Computed values

Within PBE+D3, CdZnBe6O8 (#44) (remark: doubtful: it includes the strain energy of another functional's geometry) is found to have an enthalpy of mixing ΔH_mix from the Amm2 end members Be3ZnO4 and Be3CdO4 of 15.99 meV/atom.